Relaxed structures from a DFT study of an O vacancy near the interface of HfO2/SiO2 on Si0.75Ge0.25(001) strained to Si

They can include metastable forms and reference structures, such as a clean host or a free molecule. Learned potentials proposed many of the starting structures, and made any amorphous part.

A reaction's end (FGe22H5Hf33O129Si100), relaxed in HSE06:
290
Lattice="10.8885 0 0 0 10.8885 0 1.0626 -0.3853 38.1647" pbc="T T T"
O 2.856 2.774 0.109
Si 4.061 3.869 0.234
O 8.328 8.148 0.157
Si 9.493 9.28 0.211
Si 1.611 1.756 0.347
Si 2.018 7.08 0.298
Si 4.085 9.408 0.296
Si 7.22 6.996 0.416
Si 7.514 1.815 0.506
Si 9.15 3.581 0.509
Si 0.265 8.156 1.512
Ge 2.847 0.073 1.565
Si 8.535 0.065 1.645
Si 5.693 2.792 1.627
Si 3.089 5.525 1.641
Ge 5.604 8.198 1.646
Ge 0.082 2.77 1.779
Ge 8.32 5.406 1.752
Si 4.315 1.395 2.956
Ge 1.576 4.234 3.004
Si 9.831 6.809 2.972
Si 1.535 9.539 2.987
Ge 7.038 9.634 2.981
Si 4.351 6.821 3.122
Si 9.782 1.308 3.188
Si 6.93 4.109 3.151
Si 5.635 0.065 4.387
Si 8.366 2.734 4.438
Ge 2.953 2.762 4.367
Si 0.223 5.531 4.444
Si 2.933 8.221 4.38
Ge 8.426 8.182 4.356
Si 0.28 -0.023 4.484
Si 5.67 5.495 4.528
Si 1.61 1.394 5.814
Si 6.997 1.391 5.766
Si 4.279 4.13 5.798
Si 9.756 4.122 5.788
Si 1.587 6.878 5.765
Si 7.064 6.856 5.834
Si 9.763 9.543 5.785
Si 4.307 9.573 5.778
Ge 8.381 0.03 7.148
Si 2.992 0.073 7.174
Ge 5.637 2.746 7.158
Si 0.234 2.764 7.167
Ge 2.928 5.51 7.171
Si 8.436 5.502 7.18
Ge 0.205 8.176 7.182
Si 5.683 8.224 7.173
Si 9.762 1.404 8.532
Si 4.316 1.401 8.6
Si 1.566 4.136 8.56
Ge 7.028 4.151 8.553
Si 4.344 6.85 8.55
Si 9.748 6.829 8.613
Ge 1.596 9.6 8.551
Si 7.034 9.563 8.574
Si 11.062 0.041 9.914
Si 5.722 0.063 9.941
Si 2.973 2.828 9.913
Ge 8.394 2.736 9.963
Si 5.657 5.501 9.951
Si 11.124 5.482 9.962
Ge 2.995 8.209 9.961
Si 8.385 8.213 9.958
Si 1.574 1.433 11.142
Si 9.739 4.15 11.305
Si 1.595 6.843 11.336
Si 7.008 6.852 11.3
Si 4.407 9.596 11.293
Si 7.03 1.382 11.407
Si 4.337 4.149 11.368
Si 9.722 9.587 11.353
Ge 2.993 0.147 12.504
Ge 11.096 2.701 12.574
Ge 8.355 5.497 12.713
Si 3.012 5.573 12.716
Si 11.13 8.231 12.672
Si 8.37 0.022 12.805
Si 5.687 2.766 12.775
Ge 5.713 8.225 12.757
Ge 1.614 4.111 13.918
Si 1.675 9.648 13.871
Si 4.312 1.365 14.081
Si 9.789 1.369 14.088
Si 9.769 6.906 14.055
Si 7.004 4.121 14.197
Si 4.267 6.951 14.201
Ge 7.064 9.568 14.346
Si 10.929 5.266 15.202
Si 0.587 0.244 15.29
Si 2.704 2.547 15.28
Si 8.732 2.997 15.383
Si 3.275 8.808 15.35
Si 5.076 10.447 15.393
Si 5.892 5.814 15.455
Si 8.303 7.897 15.618
O 1.605 1.436 15.76
O 9.815 4.17 15.754
O 7.125 6.802 15.85
H 0.792 5.879 16.311
O 3.195 3.306 16.631
O 11.206 10.297 16.676
H 5.317 -0.013 16.8
O 8.306 2.225 16.779
O 2.479 8.691 16.812
O 5.242 5.49 16.917
O 8.942 8.14 17.113
O 6.107 3.193 17.729
Si 1.302 9.445 17.66
Si 7.447 2.412 18.12
H 10.218 3.48 18.115
Si 2.749 3.528 18.171
Si 5.409 4.565 18.213
O 10.136 6.016 18.159
O 1.508 4.535 18.297
Si 9.827 7.586 18.363
O 11.234 8.384 18.416
Si 10.831 4.649 18.706
O 2.026 10.394 18.748
O 2.559 2.089 18.838
O 7.083 1.084 18.921
O 3.985 4.277 18.884
F 8.262 3.28 19.165
O 6.318 5.226 19.371
Si 2.019 0.833 19.675
O 9.018 7.753 19.781
O 11.369 1.21 20.034
O 6.617 9.843 20.191
O 10.697 4.67 20.308
Si 7.387 0.378 20.351
O 9.014 0.299 20.491
O 2.873 0.606 21.018
Si 6.399 5.081 20.975
Si 10.285 1.002 21.183
Si 9.198 7.957 21.378
O 5.227 4.114 21.559
O 7.796 4.579 21.573
O 6.264 6.59 21.562
Hf 5.928 8.668 21.567
O 6.947 1.112 21.714
O 10.328 8.959 21.739
O 3.197 5.728 21.839
O 9.979 2.395 22.028
Hf 9.777 4.439 21.964
O 4.036 8.206 22.022
O 9.391 6.548 22.218
O 7.838 8.435 22.219
O 2.826 3.121 22.35
Si 3.857 4.345 22.354
O 1.465 7.642 22.356
O 10.907 0.251 22.483
Si 2.937 7.151 22.546
O 5.297 10.246 22.749
Hf 3.121 0.999 22.929
O 11.287 4.77 23.299
Hf 11.522 9.218 23.298
Hf 7.587 6.508 23.389
O 2.522 9.937 23.442
Hf 6.527 0.803 23.653
O 4.866 1.922 23.735
O 1.546 1.772 23.852
O 3.826 4.582 24.007
O 6.442 4.958 24.003
Hf 10.395 1.514 24.096
O 8.358 1.918 24.12
O 8.862 4.795 24.113
O 5.843 7.569 24.071
O 3.302 7.192 24.214
Hf 1.832 3.78 24.337
Hf 4.38 9.172 24.296
O 11.406 7.81 24.841
Hf 10.4 5.997 24.88
O 8.657 7.345 24.9
O 10.618 10.588 24.892
O 6.195 10.111 25.031
Hf 5.026 5.912 25.135
O 3.692 0.289 25.22
Hf 7.479 3.557 25.154
O 10.986 3.028 25.41
O 1.351 5.451 25.609
O 6.551 1.632 25.672
Hf 4.523 2.163 25.867
O 2.692 2.964 26.046
O 5.564 3.977 26.096
Hf 2.122 7.281 26.17
O 3.685 8.739 26.198
O 6.64 6.269 26.486
O 8.59 9.722 26.648
O 3.73 5.993 26.655
O 9.764 5.976 26.756
Hf 8.274 7.539 26.908
Hf 10.504 10.394 26.947
Hf 6.814 10.614 26.888
O 1.433 0.742 27.018
O 1.26 9.095 27.034
O 7.961 3.726 27.05
Hf 2.996 10.442 27.076
O 9.903 1.423 27.196
Hf 0.911 2.68 27.317
O 4.667 0.872 27.503
O 6.482 8.808 27.715
Hf 6.479 4.887 28.035
O 1.917 6.87 28.224
O 9.952 7.908 28.168
O 7.237 1.109 28.325
O 10.358 3.888 28.35
Hf 8.845 2.471 28.528
O 2.218 3.759 28.471
O 4.884 3.652 28.627
Hf 3.358 5.443 28.644
O 7.998 6.147 28.681
Hf 9.93 5.836 28.896
O 5.195 6.372 29
O 2.751 9.691 29.034
O 10.597 10.302 29.026
Hf 11.694 8.483 29.132
Hf 5.576 1.848 29.356
O 0.902 1.844 29.516
Hf 5.756 8.309 29.544
O 7.276 3.439 29.557
O 5.387 10.465 29.81
O 3.71 1.483 30.055
O 11.037 6.912 30.266
O 9.244 1.844 30.417
Hf 2.34 2.948 30.357
O 2.875 5.079 30.53
O 7.366 8.197 30.533
Hf 10.873 0.461 30.738
Hf 3.592 10.342 30.681
O 9.527 4.619 30.912
O 0.882 9.333 31.039
O 4.402 8.46 31.051
O 5.84 2.47 31.399
Hf 7.91 3.216 31.548
O 1.93 0.821 31.762
O 1.051 3.661 31.82
Si 10.571 4.469 32.124
Si 7.703 8.39 32.098
O 3.499 3.366 32.219
O 7.067 4.899 32.248
Hf 11.15 7.84 32.299
O 9.868 0.081 32.437
O 2.39 7.189 32.414
O 9.162 7.828 32.358
O 7.458 9.933 32.486
Hf 2.505 5.163 32.615
Si 4.818 2.576 32.67
O 7.805 1.689 32.791
O 11.232 5.786 32.768
O 6.5 7.57 32.913
O 3.204 9.818 32.856
O 4.239 1.098 33.037
Si 8.402 0.231 33.088
Si 2.732 0.451 33.149
O 4.729 5.931 33.106
Hf 4.051 7.93 33.114
O 9.771 3.563 33.24
Si 6.376 5.921 33.254
O 5.423 3.287 34.007
O 11.185 8.692 34.091
O 1.92 0.766 34.471
O 2.436 5.189 34.578
O 8.259 0.052 34.712
O 7.189 5.83 34.666
Si 9.984 3.414 34.896
O 3.417 7.598 34.972
O 11.51 2.864 35.243
O 8.797 2.482 35.43
O 9.628 4.889 35.438
O 9.266 7.446 35.411
O 3.487 2.514 35.497
Si 5.111 2.772 35.538
Si 10.76 8.12 35.528
Si 1.957 1.937 35.601
Si 8.489 6.044 35.628
Si 2.445 6.438 35.599
Si 7.807 1.224 35.725
O 6.197 1.55 35.671
O 11.829 6.966 35.889
O 5.446 3.766 36.789
O 10.82 9.194 36.777
O 1.875 1.248 37.064
O 2.86 5.879 37.072
O 7.877 5.985 37.13
O 8.121 0.774 37.234
H 5.801 9.6 37.258
H 10.705 3.631 37.355
O 4.031 7.933 37.984
